Formula & Symmetry & Case & Functional & Remark & Thin-film resistivity at 295 K and 5 nm thickness [μΩ-cm] & Thin-film resistivity at 295 K and 10 nm thickness [μΩ-cm] & Thin-film resistivity at 295 K and 20 nm thickness [μΩ-cm] \\
\hline
YCoGe2 & Cmcm & (111) top surface, current in that plane and perpendicular to [10-1], single crystal with fully diffuse surfaces & r2SCAN + a Boltzmann size-effect model & not checked against measurements; its bulk resistivity comes from a calculation that missed its lab check & 106 & 80.6 & 67.9 \\